Calculated properties

Crystal & Space group & Method & Formation energy referenced to the Cm phases of In$_3$Al$_3$P$_4$As$_2$ and In$_3$Al$_3$Sb$_4$As$_2$ [meV per atom] \\
\hline
In$_3$Al$_3$Sb$_3$PAs$_2$ & Cm, no. 8 & PBE & 21.49 \\